Relaxed structures from a DFT study of an O vacancy holding one H in amorphous In-Mg oxide (In:Mg = 5:1)

They can include metastable forms and reference structures, such as a clean host or a free molecule. Learned potentials proposed many of the starting structures, and made any amorphous part.

A periodic cell (HIn50Mg10O84, charge +1), relaxed in r2SCAN:
145
Lattice="12.3427 0 0 0 12.3427 0 0 0 12.3427" pbc="T T T"
O 10.789 2.59 0.109
O 0.003 9.453 0.114
In 1.801 10.557 0.107
In 5.222 0.101 0.246
Mg 1.885 1.534 0.27
O 8.281 3.75 0.273
O 1.781 6.208 0.31
In 5.693 3.171 0.437
Mg 11.324 0.692 0.591
O 3.8 1.498 0.675
In 5.12 9.062 0.737
O 3.767 4.205 0.877
O 7.107 7.951 0.93
O 0.852 12.276 0.938
O 9.278 0.507 1.05
O 9.48 9.361 0.996
O 6.295 10.88 0.976
In 8.33 11.053 0.954
Mg 1.771 4.307 1.188
In 10.082 4.375 1.2
O 2.804 9.283 1.491
In 6.845 5.992 1.609
O 12.271 7.412 1.943
O 9.111 6.089 2.004
O 4.716 6.794 2.006
In 2.143 7.365 2.067
In 11.433 9.385 2.059
O 1.764 2.57 2.292
O 6.216 4.108 2.295
Mg 8.574 8.056 2.304
O 5.649 0.887 2.612
O 11.556 1.412 2.734
O 11.382 4.439 2.849
In 3.573 1.522 2.86
In 4.23 4.823 2.905
O 2.147 5.404 2.931
O 10.83 11.181 2.98
O 5.025 9.708 3.061
In 9.627 0.647 3.2
O 8.118 11.087 3.209
In 0.503 12.124 3.17
O 2.634 12.088 3.275
O 8.76 2.506 3.416
In 11.024 6.436 3.375
O 10.117 8.381 3.532
O 0.725 9.922 3.477
In 2.942 10.076 3.527
O 7.11 7.264 3.593
In 6.131 11.485 3.695
In 6.625 2.583 3.805
In 0.28 2.947 3.774
In 5.037 7.763 3.955
O 4.421 3.056 4.073
O 2.772 7.99 4.073
In 9.565 10.196 4.524
O 4.425 5.836 4.773
O 0.169 6.927 4.908
In 9.491 3.652 5.015
In 2.154 6.024 4.959
O 6.77 0.887 5.142
O 7.399 4.18 5.081
O 0.492 0.519 5.229
O 9.959 5.768 5.216
O 1.637 3.891 5.321
In 8.071 6.676 5.289
O 9.634 12.322 5.29
In 0.547 9.068 5.393
O 11.396 3.032 5.572
O 5.384 10.837 5.619
O 3.663 1.128 5.745
O 8.461 8.863 5.845
O 2.292 10.287 5.76
In 3.504 3.173 6.071
O 5.162 8.243 6.108
O 11.034 10.047 6.094
In 2.085 0.039 6.533
In 11.349 12.153 6.577
In 5.306 0.275 6.741
In 8.248 0.771 6.693
In 11.465 6.464 6.684
In 4.874 6.278 6.841
In 6.732 9.628 6.787
O 2.765 6.223 6.929
O 8.892 2.885 6.997
O 7.114 6.085 6.999
In 0.407 3.351 7.118
In 6.961 3.853 7.122
In 3.71 9.595 7.088
O 4.853 4.178 7.317
O 0.344 8.187 7.293
O 6.439 1.763 7.708
In 9.84 9.146 7.727
O 7.248 11.527 7.707
O 2.219 2.615 7.785
O 3.639 11.741 7.908
O 0.589 11.889 7.929
O 9.965 0.492 8.05
O 0.119 5.22 7.998
O 9.95 7.058 7.952
O 7.901 8.977 8.544
O 5.284 9.723 8.484
In 1.794 6.486 8.715
Mg 7.371 7.067 8.669
O 2.76 8.521 8.727
In 9.889 2.522 8.793
O 5.39 6.586 8.955
In 0.637 9.366 9.013
O 12.011 2.513 9.145
O 10.955 10.115 9.19
O 6.831 3.922 9.303
Mg 4.919 4.645 9.333
In 6.885 10.644 9.695
In 6.509 1.826 9.795
In 2.282 2.991 9.839
Mg 0.409 0.095 9.86
O 9.864 4.333 9.864
O 3.021 5.121 9.929
In 10.458 6.447 9.908
In 4.631 8.297 9.873
Mg 9.702 12.055 9.885
O 0.322 7.343 9.98
In 3.431 11.79 9.97
O 4.434 2.725 10.123
O 8.605 1.497 10.236
O 8.274 6.657 10.328
O 1.522 10.724 10.305
O 5.647 12.326 10.372
O 2.099 1 10.545
In 7.856 4.753 10.882
H 4.281 2.358 11.011
In 11.736 3.654 10.965
O 6.302 9.103 10.999
O 8.65 10.71 10.997
O 11.216 12.147 11.106
O 10.354 8.087 11.191
Mg 10.813 10.051 11.244
In 8.279 8.419 11.552
O 1.309 3.313 11.743
O 3.954 7.876 11.738
O 5.955 5.2 11.902
O 11.202 5.462 11.906
In 3.783 5.849 11.936
O 3.819 10.963 11.879
Mg 8.927 1.956 12.144
In 12.325 7.274 12.109

A periodic cell (HIn50Mg10O84, charge +1), relaxed in HSE06:
145
Lattice="12.3427 0 0 0 12.3427 0 0 0 12.3427" pbc="T T T"
O 10.8 2.596 0.109
O 12.341 9.443 0.108
In 1.791 10.555 0.096
In 5.194 0.092 0.216
Mg 1.871 1.522 0.261
O 8.314 3.78 0.261
O 1.799 6.217 0.312
In 5.739 3.18 0.454
Mg 11.32 0.69 0.591
O 3.766 1.444 0.695
In 5.163 9.049 0.74
O 3.792 4.197 0.877
O 7.12 7.952 0.93
O 6.294 10.889 0.926
O 0.844 12.262 0.942
O 9.474 9.378 0.99
In 8.325 11.063 0.965
O 9.275 0.511 1.057
Mg 1.799 4.303 1.18
In 10.105 4.418 1.165
O 2.782 9.281 1.478
In 6.856 5.993 1.632
O 12.261 7.418 1.933
O 9.114 6.101 1.994
O 4.764 6.773 2.022
In 11.428 9.389 2.05
In 2.125 7.369 2.064
O 1.755 2.581 2.292
O 6.23 4.1 2.314
Mg 8.58 8.059 2.3
O 5.636 0.876 2.647
O 11.563 1.411 2.749
In 3.56 1.512 2.842
O 11.393 4.472 2.811
In 4.242 4.816 2.91
O 2.17 5.417 2.925
O 5.023 9.712 3.049
O 10.825 11.179 2.978
In 9.642 0.65 3.21
O 8.108 11.087 3.211
In 0.498 12.122 3.179
O 2.625 12.088 3.314
In 11.023 6.447 3.377
O 8.751 2.475 3.471
O 10.118 8.391 3.525
O 0.717 9.92 3.481
In 2.935 10.07 3.5
O 7.125 7.269 3.61
In 0.265 2.982 3.746
In 6.131 11.489 3.719
In 6.611 2.56 3.825
In 5.044 7.766 3.945
O 2.789 7.991 4.039
O 4.394 3.039 4.068
In 9.564 10.205 4.52
O 4.426 5.845 4.763
In 2.165 6.035 4.95
O 0.173 6.943 4.9
In 9.466 3.652 5.043
O 7.379 4.126 5.108
O 0.472 0.459 5.231
O 6.756 0.879 5.173
O 9.953 5.777 5.213
O 1.635 3.904 5.307
In 8.099 6.739 5.31
O 9.624 12.314 5.302
In 0.536 9.089 5.396
O 11.397 3.068 5.55
O 5.397 10.842 5.623
O 3.644 1.137 5.824
O 8.454 8.888 5.839
O 2.304 10.252 5.769
In 3.484 3.177 6.07
O 5.164 8.245 6.1
O 11.019 10.049 6.1
In 2.077 12.332 6.508
In 11.332 12.151 6.594
In 8.236 0.761 6.704
In 11.484 6.489 6.675
In 5.297 0.265 6.759
In 4.889 6.277 6.818
In 6.725 9.635 6.789
O 2.782 6.253 6.912
O 8.885 2.874 7.015
O 7.127 6.088 6.984
In 0.395 3.374 7.105
In 6.951 3.839 7.132
In 3.703 9.559 7.109
O 4.853 4.184 7.289
O 0.356 8.205 7.281
O 6.431 1.753 7.728
In 9.847 9.155 7.739
O 7.226 11.525 7.717
O 2.208 2.723 7.805
O 9.984 7.076 7.949
O 3.629 11.698 7.909
O 0.581 11.976 7.917
O 0.141 5.245 7.958
O 9.939 0.487 8.066
O 7.909 8.98 8.52
O 5.287 9.691 8.485
In 1.823 6.449 8.71
Mg 7.36 7.075 8.66
O 2.773 8.484 8.749
In 9.868 2.529 8.804
O 5.392 6.577 8.936
O 11.969 2.571 9.119
In 0.642 9.285 9.052
O 10.996 10.079 9.188
O 6.816 3.918 9.31
Mg 4.903 4.636 9.297
In 6.88 10.637 9.691
In 6.502 1.825 9.806
In 2.287 2.978 9.848
Mg 0.399 0.04 9.855
O 9.849 4.347 9.869
O 3.038 5.127 9.947
In 10.441 6.446 9.905
In 4.649 8.274 9.879
Mg 9.676 12.093 9.92
O 0.337 7.302 9.98
In 3.404 11.786 9.955
O 4.423 2.72 10.107
O 8.597 1.521 10.256
O 8.267 6.663 10.318
O 1.511 10.693 10.289
O 5.644 12.325 10.365
O 2.075 0.984 10.529
In 7.841 4.764 10.874
H 4.312 2.412 11.017
In 11.733 3.646 10.957
O 6.324 9.089 10.98
O 8.644 10.712 10.982
O 11.209 12.142 11.108
O 10.351 8.074 11.19
Mg 10.807 10.046 11.23
In 8.284 8.419 11.552
O 1.309 3.307 11.725
O 4.016 7.857 11.755
O 3.792 10.967 11.847
O 5.985 5.21 11.944
O 11.223 5.459 11.886
In 3.807 5.841 11.95
In 12.332 7.266 12.104
Mg 8.934 1.977 12.163
